Calculated properties

formula & symmetry & system & functional & remark & result \\
\hline
SrVF6 & R-3m & - & PBEsol+SOC & - & highest spin magnetic moment among all atomic sites 0.941 μB; largest single-atom μ_orb (magnitude) 0.168 μB \\
t-hafnium dioxide & - & shear strain of +5.4% between the [001] and [110] directions & HSE06 & - & minimum optical phonon frequency ω_min at the Γ point (imaginary modes negative) 92.97 cm⁻¹ \\
gupeiite (triiron silicide) & - & uniaxial [110] strain of -2.4% & HSE06 & - & minimum optical phonon frequency ω_min at the Γ point (imaginary modes negative) 187.4 cm⁻¹ \\
Cs2Li2ZrSe4 & C222, No. 21 & - & r²SCAN & - & atomic volume 32 A^3/atom \\
BaAu2GeSe4 & I222 & - & r²SCAN & without LO-TO splitting & highest Γ-point phonon frequency 269 cm⁻¹ \\
InGa5B2Sb8 & R3m, No. 160 & - & r²SCAN & - & unit cell dimension a 4.223 angstrom; c lattice constant 83.51 angstrom; theoretical density 5.636 g/cm^3; average nearest-neighbor distance 2.529 angstrom; minimum first-shell distance around Ga 2.611 angstrom; longest Ga bond length in the first coordination shell 2.646 angstrom \\
Cd7S4Se3 & Imm2, No. 44 & - & r2SCAN+D4 & - & E_form -0.8 eV atom⁻¹ \\
NaBC & P-6m2, No. 187 & - & mBEEF & - & E_form -0.1 eV atom⁻¹ \\